HSE06 on r2SCAN geometries predicts that an O atom (bonded to 2 In and 2 Zn; 3.23 Å from the defect) at an O vacancy (charge 0; the missing O was bonded to 1 Ga and 2 Zn; nearest metals Ga at 1.5 Å, Zn at 1.7 Å, Zn at 1.9 Å, Ga at 2.7 Å and Ga at 2.7 Å) in a-InGaZnO₄ cooled at a rate of 270 × 10¹² K/s (remark: such values missed their lab check; a learned potential made the glass; includes a lasting rearrangement of the glass) has a ¹⁷O QCC (C_Q) of 3.19 MHz.